With r2SCAN, we obtain for slip by 1/6[11-2] on the (111) plane in silicon carbide (SiC) (space group F-43m) (in the glide set, with 10×10²⁰ free electrons per cm³) (remark: not checked against measurements) an unstable SFE with out-of-plane relaxation only of 3079 mJ/m², a u_max/u_slip on the γ-line, with relaxation only perpendicular to the slip plane of 0.5, a τ_max (relaxed only along the normal) of 54.61 GPa and a generalized stacking fault energy (GSFE) at the end of the slip path, relaxed only normal to the fault plane of 78.6 mJ/m². Calculations on the gas-phase reaction BBr3 → BBr2 + Br with CCSD(T)//PBE0-D3(BJ) (remark: not checked against measurements) yield a reaction enthalpy at 298 K of 409.3 kJ/mol. With RPBE//rev-vdW-DF2, we obtain for SiClCH3* → SiCH3* + Cl* on C49 TiSi2(021) (Si-terminated, a < c < b setting) (remark: not checked against measurements) a reaction energy E_rxn, non-interacting separate adsorbates of -0.50 eV. With LC-ωPBE-D3(BJ)/SMD//B3LYP-D4, we obtain for the aqueous oxidation of the Si-Si bond of Si(OH)-Si across the dimer of a nine-atom cage cut from Si(100) and capped with H (a cluster model of silicon) by HO2⁻ (3 further explicit waters, etchant at 1 mol/L, multistep oxidation) (remark: this method missed its lab check; the change with temperature is unreliable) a log10 of the pseudo-first-order Eyring rate constant per bond in s⁻¹ at 80 °C and 1 mol/L etchant of 4.5. Calculations on the gas-phase reaction Zr(nBu)(NMe2)3 → Zr(NMe2)3 + nBu with a collision-limit estimate on ωB97M(2)//PBE0-D3(BJ) (remark: not checked against measurements) yield a log10 of the upper-bound first-order rate constant (s⁻¹) in the high-pressure limit at 200 °C of -12.3, a log10 of the upper-bound first-order rate constant (s⁻¹) in the high-pressure limit at 300 °C of -6.6 and a log10 of the upper-bound first-order rate constant (s⁻¹) in the high-pressure limit at 400 °C of -2.6. With r2SCAN, we obtain for B on Si's site next to F on O's site in HfSiO4 (space group I41/amd) (charge 0, Cs symmetry, local vibrational mode: the 3rd highest of 3, in a phonon gap) a mode kinetic energy fraction on the defect B of 0.44, a normalized kinetic energy distribution (KED) weight in the mode for a neighboring O atom 1.39 Å away from the defect's B of 0.20, a mode kinetic energy fraction on O at 1.40 Å from the defect B atom (higher value of 2 such neighbors) of 0.09, a kinetic energy distribution (KED) fraction for the more weakly contributing of 2 O atoms located 1.40 Å from the defect B of 0.09, a mode kinetic energy fraction on the defect F of 0.04 and a vibration angle of the defect's B atom with respect to the c-axis of 52 degrees. With r2SCAN, we obtain for O diffusion along the Σ9 (114)[1-10] symmetric tilt grain boundary in bcc Mo (remark: this method missed its lab check; the saddle lies below the minimum in this method, so it's no true barrier) an activation energy in the easiest direction minus the bulk value of 0.91 eV and an activation energy in the easiest direction minus the bulk value, plus the segregation energy of -1.53 eV. With r2SCAN, we obtain for the O-intercalated hcp Ru(0001) / hcp Ru(0001) junction at 3.5 O atoms per nm² (listed from the bottom up, close-packed rows parallel) (remark: this method missed its lab check; an idealized interface; the parted faces rebuild) a W_sep (weakest cleavage plane) of 4.27 J/m2.